Simulation summary

crystal  symmetry  system  functional  remark  result
Ru  Fm-3m, cubic  in shear on (111) along [-1-12], other stresses relaxed  DFT (PBEsol)  past the first instability in r2SCAN  shear stress based on instantaneous area at a shear strain γ of 28% 32.2 GPa
the reactant complex of the gas-phase abstraction Ru(MeCp)2 + OH → Ru(cyclo[C(CH2)CHCHCHCH])(MeCp) + H2O  -  doublet  ωB97M-V//ωB97X-D3(BJ)  not checked against measurements  relative enthalpy at 298 K (vs. separated reactants) -19.7 kJ mol⁻¹